Formula & Case & Functional & Remark & ⁷¹Ga QCC (C_Q) [MHz] & EFG asymmetry parameter η \\
\hline
amorphous InGaZnO4 (cooled at 3 K/ps) & Ga atom (bonded to 4 O; 3.63 Å from the defect) at interstitial H (charge -1; as H on metal; nearest metals Zn at 1.6 Å, In at 1.8 Å, In at 3.4 Å, In at 3.4 Å and Zn at 3.4 Å) & r²SCAN & such values missed their lab check; a learned potential made the glass; usually not the lowest form at this charge; includes a lasting rearrangement of the glass & 22.7 & 0.33 \\